Calculated properties

BiInRb2Br6 (R3, no. 146) by GGA-PBEsol -> hole mass (harmonic mean over directions) 0.177 m_e, shear modulus (Hill average) 4.75 GPa, Young's modulus (Hill average) 12.90 GPa, elastic constant C11 23.95 GPa, elastic constant C12 14.69 GPa, elastic constant C13 12.95 GPa
Ag6TeO6 (R-3, no. 148) by SevenNet-0 (machine-learned potential) (remark: doubtful: it relaxed to a cell whose proportions differ from the given one's by over 8%) -> bulk modulus 44 GPa
Sn2WMoSe8 (P3m1), on the lattice of Sn2WMoS8 by HSEsol -> computed band gap 0.00 eV
ZnTaF6 (P312) by GGA-PBEsol -> bulk modulus 44 GPa